| compound | symmetry | theory | formation energy [eV/atom] |
|---|---|---|---|
| C2 Ca1 Ni1 | Cc | PBE | -0.18 |